DFT results

At the r2SCAN meta-GGA level, trigonal Ti10AuSn6 (space group P-31m) shows a mean Bader basin volume (Ti) of 12.7 Å³, a mean Bader basin volume (Au) of 26.4 Å³ and a mean Bader basin volume (Sn) of 28.2 Å³.
At the r2SCAN meta-GGA level, MgAg6Al5 (space group Cmmm) shows an interband ε2 (0.5 eV) of 89, an interband ε2 (0.75 eV) of 76, an interband ε2 (1 eV) of 52, an interband ε2 (1.25 eV) of 32, an interband ε2 (1.5 eV) of 25 and an interband ε2 (2 eV) of 16.
According to r2SCAN meta-GGA, MoPd3 (space group Pmmn) has a wavelength (dip in reflectance) of 700 nm and a reflectance (dip in reflectance) of 63 %.
At the r2SCAN meta-GGA level, triclinic C9H16N2O3 (space group P-1) shows a r2SCAN gap without the coupling of 4.14 eV.
At the r2SCAN meta-GGA level, orthorhombic Mg2Ag7Sn2Bi (space group Cmmm) shows a plasma frequency of 5.62 eV, a rms Fermi velocity of 8.69 ×10⁵ m/s, a resistivity times mean free path of 14.6 ×10⁻¹⁶ Ω m², a lowest plasma frequency of 4.57 eV, a highest plasma frequency of 6.52 eV and a resistivity times mean free path along best axis of 11.2 ×10⁻¹⁶ Ω m².
According to r2SCAN meta-GGA, tetragonal NdCu9Sn4 (space group I4/mcm) has a states at Fermi level with spin-orbit coupling of 0.22 per eV per atom.
At the r2SCAN meta-GGA level, orthorhombic YZr2Pb (space group Cmcm) shows a plasma frequency of 1.82 eV, a rms Fermi velocity of 2.96 ×10⁵ m/s, a resistivity times mean free path of 47.9 ×10⁻¹⁶ Ω m², a lowest plasma frequency of 0.85 eV, a highest plasma frequency of 2.53 eV and a resistivity times mean free path along best axis of 26.5 ×10⁻¹⁶ Ω m².
According to r2SCAN+rVV10 shifted to the HSE06 gap, orthorhombic Ca2MgAs2 (space group Cmc21) has a calculated onset above band gap of 0.38 eV, an onset of direct absorption at 10 per μm of 2.85 eV, a direct absorption at 589 nm of 0.00 per μm and an efficiency of an ideal solar cell 0.5 μm thick by direct absorption of 13.8 %.
At the r2SCAN meta-GGA level, tetragonal Ca2Cu6Ge5 (space group I4/mmm) (remark: metallic, and in good metals electrons carry most of the heat) shows a bulk over shear modulus of 2.51, a longitudinal sound speed of 4.76 km/s, a transverse sound speed of 2.43 km/s, a mean sound speed of 2.72 km/s, a Debye temperature of 317 K and a minimum lattice thermal conductivity of 0.82 W/(m K).
According to r2SCAN meta-GGA, tetragonal La3Mg2Ag (space group P4/mmm) has an electrons per atom (filled shells, La 5d) of 2.6, a band centre from the Fermi level (filled shells, La 5d) of -1.22 eV, an electrons per atom (filled shells, La 4f) of 0.1, a band centre from the Fermi level (filled shells, La 4f) of -0.81 eV, an electrons per atom (filled shells, Ag 4d) of 9.7 and a band centre from the Fermi level (filled shells, Ag 4d) of -5.00 eV.
At the r2SCAN meta-GGA level, rhombohedral Na3PdSc3O8 (space group R-3m) shows a quadrupole coupling size (Sc) of 19.4 MHz and a highest NQR line (Sc) of 4.16 MHz.
At the r2SCAN meta-GGA level, orthorhombic Ni3Pt3Sn2 (space group Pmmm) shows a states at the Fermi level per eV per atom of its element (Ni 3d) of 0.57, a states at the Fermi level per eV per atom of its element (Pt 5d) of 0.25, a states at the Fermi level per eV per atom of its element (Sn 5s) of 0.002 and a states at the Fermi level per eV per atom of its element (Sn 5p) of 0.066.
At the r2SCAN+U level, Rb2TlMn2F7 (space group I4/mmm) shows a mean electron mass of 0.75 electron masses.
At the r2SCAN meta-GGA level, monoclinic ordered PdGe0.25Si0.75 (space group Pm) shows a resistivity times mean free path along worst axis of 18.2 ×10⁻¹⁶ Ω m².
According to r2SCAN+rVV10, Ca4AlN (space group Cmcm) has a log moment slope with log volume of 0.22 and a hydrostatic bulk modulus of 36.9 GPa.
At the r2SCAN meta-GGA level, Y2NiSn (space group P21/m) shows a colour CIELAB (L*) of 77, a colour CIELAB (a*) of -1, a colour CIELAB (b*) of 10 and a colour CIELAB (C*) of 10.
At the r2SCAN meta-GGA level, tetragonal BaPdIn5 (space group P4/mmm) shows an electrons per atom (filled shells, Ba 5p) of 5.9, a band centre from the Fermi level (filled shells, Ba 5p) of -13.35 eV, an electrons per atom (filled shells, Pd 4d) of 9.3, a band centre from the Fermi level (filled shells, Pd 4d) of -3.32 eV, an electrons per atom (filled shells, In 5s) of 1.3 and a band centre from the Fermi level (filled shells, In 5s) of -5.08 eV.
At the r2SCAN+U level, rhombohedral CoRuF6 (space group R-3) shows a largest spin moment within a sphere of 2.62 μB.
At the r2SCAN+U level, CsPuSnI6 (space group P312) shows a mean Bader charge (Cs) of 0.86 e, a mean Bader charge (Pu) of 1.80 e, a mean Bader charge (Sn) of 1.02 e and a mean Bader charge (I) of -0.61 e.
At the r2SCAN+rVV10 shifted to the HSE06 gap level, monoclinic Cs3Sc2PuS6 (space group C2/m) shows a refractive index at long wavelengths of 2.23, an electronic permittivity of 4.96, a refractive index at 589 nm of 2.36, a birefringence at long wavelengths of 0.127, a birefringence at 589 nm of 0.192 and an onset of direct absorption at 1 per μm of 2.48 eV.
At the r2SCAN+rVV10 level, YSnBi2 (space group P4/mmm) shows a mean Bader charge (Y) of 1.55 e, a mean Bader charge (Sn) of -0.09 e and a mean Bader charge (Bi) of -0.73 e.
According to r2SCAN+rVV10, trigonal PbInNpCl6 (space group P-31c) has a magnetisation of 0.16 T.
According to r2SCAN meta-GGA, Pd8CuSi2 (space group C2/m) has a unscreened plasma energy of free electrons of 4.62 eV, a least unscreened plasma energy over polarisations of 4.35 eV, a plasmonic quality −ε1/ε2 at 633 nm of 0.37, a sunlight absorbed by an opaque piece of 36 %, a daylight through a 10 nm film of 28 % and a width of hyperbolic range of 0.00 eV.
At the r2SCAN meta-GGA level, monoclinic CaAg(SeO4)2 (space group C2/m) shows a mean Bader charge (Ag) of 1.17 e, a mean Bader charge (Ca) of 1.69 e, a mean Bader charge (Se) of 2.98 e and a mean Bader charge (O) of -1.10 e.